- CuH (space group P63mc), neutral O interstitial, 48-atom cell, Cu-rich: PBEsol ΔEf -1.11 eV
- PtS2 (space group P-3m1), ultrathin sheet, 1 layer thick: PBE+D3(BJ) formation energy from the elements -0.33 eV atom⁻¹
- Ge3Si (space group P-4m2), Al replacing Ge (next to 4 Ge), 1-in-24 replacement: PBE (remark: doubtful) substitution energy E_sub 0.23 eV
- TaSiCSn (space group Pmm2), neutral Sn vacancy, vs. pure elements, 32 atoms/cell: PBEsol (remark: doubtful: it includes the strain energy of another functional's geometry) ΔEf 0.62 eV
- Cd2TiSnO6 (space group R3): SevenNet-l3i5 (machine-learned potential) G_VRH 38.99 GPa, modulus of elasticity (Hill average) 106.7 GPa, highest phonon frequency at q = 0 for the cell used in the calculation 617.6 1/cm, ν (Hill average) 0.368, polycrystalline longitudinal sound velocity 5.473 km/s, transverse elastic wave velocity in the polycrystal 2.500 km/s
- Cu (space group Fm-3m), (110) surface, 7.6 Å film: PBEsol surface energy σ 1.89 J m⁻² [lab value: Cu (Fm-3m): mean surface energy 1.65 J/m² (solid-vapour)]
- Ti4C3N (space group Pm-3m), Zr replacing Ti (next to 4 C and 2 N), 1-in-16 replacement: PBEsol substitution energy E_sub 0.49 eV
- pyrite-type ZnSe2: PET-OMat-S (machine-learned potential) cell volume per atom 21.6 Å3/atom